DFT results

r2SCAN+rVV10 shifted to the HSE06 gap predicts that TlHgIBr2 [P21/m] has a refractive index along the b axis at 589 nm of 2.23, a refractive index at 589 nm for light polarized nearly perpendicular to the ab plane of 2.32 and a refractive index at 589 nm in a direction 4° from the a axis of 2.54.
r2SCAN meta-GGA gives Ga6Co5Fe [Immm, #71] a Fe 3d partial density of states at the Fermi level per eV per Fe atom of 0.83, a Co 3d partial density of states at the Fermi level per eV per Co atom of 0.41, a Ga 4s partial density of states at the Fermi level per eV per Ga atom of 0.005 and a Ga 4p partial density of states at the Fermi level per eV per Ga atom of 0.086.
r2SCAN meta-GGA predicts that Al4Pt3Sr2Ge [P-4m2, #115] has a theoretical band gap with SOC of 0.00 eV.
r2SCAN meta-GGA gives AgCaSr4 [P4/mmm, #123] an average QTAIM atomic volume of Sr of 38.0 Å3, an average QTAIM atomic volume of Ca of 66.0 Å3 and an average QTAIM atomic volume of Ag of 49.3 Å3.
r2SCAN+rVV10 predicts that HfRb2IBr5 [I4mm, #107] has an electron DOS mass m_de of 5.5 m_e, a conduction band effective density of states N_c at 300 K of 3.2e+20 per cm³, a ΔE to next CB of 0.00 eV, a hole mass of 1.1 m_e, a m_h* (DOS) of 2.6 m_e and an effective density of states at the valence band edge at 300 K of 1.1e+20 per cm³.
r2SCAN meta-GGA predicts that Sm2Pd2Pb [P4/mbm] has a volume-normalized absorption cross section of a small nanosphere in water (400–700 nm) of 14 μm²/μm³ and a volume-normalized absorption cross section of a small nanosphere in water (700–1350 nm) of 6.5 μm²/μm³.
r2SCAN+rVV10 predicts that RbSb [P212121] has a CBM effective mass of 0.46 m_e.
r2SCAN meta-GGA gives famatinite Cu3SbS4 [I-42m] a Drude plasma energy ħΩ_p of 1.00 eV, a Fermi-surface rms average of v_F of 2.42 ×10⁵ m/s, a λ × ρ_0 of 124 ×10⁻¹⁶ Ω m², a smallest intraband plasma frequency of 0.89 eV, a largest principal value of ω_p of 1.06 eV and a ρλ product along the best axis of 116 ×10⁻¹⁶ Ω m².
r2SCAN meta-GGA predicts that Rh7Hf4Si6 [Im-3m, #229] has an E_f of -1.05 eV atom⁻¹.
r2SCAN+rVV10 gives C6H6N2O4S [P21] a nitrogen 2p occupation number per atom of 3.2, an occupied N 2p band centre relative to the VBM of -5.32 eV, a sulfur 3p occupation number per atom of 1.6 and an occupied S 3p band centre relative to the VBM of -6.79 eV.
r2SCAN meta-GGA gives GaPd3Ba4 [Pmm2, #25] a barium 5p occupation number per atom of 6.0, a DOS-weighted average of E − E_F over occupied Ba 5p states of -14.06 eV, a palladium 4d occupation number per atom of 9.6, a DOS-weighted average of E − E_F over occupied Pd 4d states of -2.66 eV, a gallium 4s occupation number per atom of 1.6 and a DOS-weighted average of E − E_F over occupied Ga 4s states of -5.99 eV.
r2SCAN meta-GGA gives Sc3Y [P6_3/mmc, #194] a volume of 27.1 Å³ per atom.